DFT results

- clean TiN(100) slab, surface Ti atom (bonded to 5 N, and to Si of the adsorbate; level with the adsorbate-free surface's top heavy atom) beside intact adsorbed SiH3, at a coverage of 0.86/nm²: RPBE ΔSCF on r2SCAN+rVV10 geometries (remark: its lab check passed, but had no case like this) core-level Ti 2p3/2 binding-energy shift (relative to the substrate's own line) 0.07 eV